Simulation summary

Task: estimate the r2SCAN+rVV10 with HSE06 band edges result for a hexagonal Ti (10-11)/monoclinic BeP2 (110) Schottky contact (remark: this method failed a lab check: a barrier's change between two metals on one substrate).
Answer: n-type SBH 0.54 eV and p-type SBH 1.01 eV

Q: What does r2SCAN+rVV10 with HSE06 band edges give for an antifluorite Ir2P (110)/tetragonal CuBSe2 (101) Schottky contact (remark: this method failed a lab check: a barrier's change between two metals on one substrate)?
A: The n-type SBH is 1.53 eV and the p-type SBH is 0.81 eV.

Q: What does r2SCAN+rVV10 with HSE06 band edges give for Si2N2O (010) (sinoite type) with a Pt (001) overlayer?
A: The n-type SBH is 4.61 eV.

Task: estimate the r2SCAN+rVV10 with HSE06 band edges result for YOF (0001) (rhombohedral oxyfluoride type) with a NiAl (110) overlayer.
Answer: n-type SBH 2.54 eV

Task: estimate the r2SCAN with HSE06 band edges result for the V2C/c-BN (110) contact (remark: this method failed its lab check).
Answer: n-type SBH 2.60 eV and p-type SBH 3.18 eV

Task: estimate the r2SCAN with HSE06 band edges result for the Sn/Cd2SeTe (001) contact (remark: this method failed a lab check: a barrier's change between two contacts on one III–V crystal; this method failed a lab check: a barrier's change between two nitrides or other such compounds on Si or Ge).
Answer: n-type SBH 0.00 eV and p-type SBH 1.10 eV

Q: What does r2SCAN+rVV10 with HSE06 band edges give for Pt(001) on BiOCl(001) (matlockite structure)?
A: The n-type SBH is 0.34 eV.

Task: estimate the r2SCAN+rVV10 with HSE06 band edges result for a β′-TaRu (101)/γ-Bi2MoO6 (110) Schottky contact (remark: this method failed a lab check: a barrier's change between two metals on one substrate).
Answer: n-type SBH 0.10 eV and p-type SBH 2.94 eV